[BEEF-vdW] CaSc2SiN4 (Cmcm), neutral calcium vacancy (VCa), periodic cell with 48 atoms: computed widest gap near the Fermi level = 1.386 eV, computed gap between filled and empty levels = 0.000 eV
[r2SCAN] (100) TiNb4 surface (C2/m), thickness t = 20.2 Å: mean distance to the nearest neighbour = 2.771 Å, distance between the film's outermost nuclei = 18.76 Å, shortest distance between two atoms = 2.717 Å
[HISS] (010) WMoGe2Si2 surface (Amm2), thickness t = 6.9 Å: work function = 4.4 eV
[PBEsol] NiNbP2 (P6_3/mmc): density of states within about 0.4 eV of the Fermi level = 0.395 states/eV per atom
[HISS] Ag4GaSn (C2/m): density of states within about 0.4 eV of the Fermi level = 0.251 states/eV per atom
[r2SCAN] V2MnPd8, slab model of the (100) surface, around 13 Å in thickness, indices relative to the ordered structure's axes, outermost Pd exchanged for Ag: magnetic moment = 0.9 μB per atom
[PBEsol] L12 CrPt3, bismuth-for-platinum substitution (BiPt), 1 out of 24 (remark: doubtful): substitution energy = 1.6 eV
[HSE06] Bi2O2Te (I4/mmm): computed widest gap near the Fermi level = 0.301 eV, computed gap between filled and empty levels = 0.301 eV
[MVS] BeAg2SiSe4 (I-4): electron effective mass = 0.22 electron masses
[HSE06] Ta2AuAl, slab model of the (110) surface, ≈8 Å thick, Al → Sn substitution at the outermost Al sites: computed band gap = 0.0 eV
[r²SCAN+D3(BJ)-ATM] Ba2Cd (I4/mmm), Sn substituting for Cd, 1 in 9: density of states within about 0.4 eV of the Fermi level = 0.923 states/eV per atom
[OFR2] Cs4RbCuSb2 (R-3m): computed smallest direct gap = 1.147 eV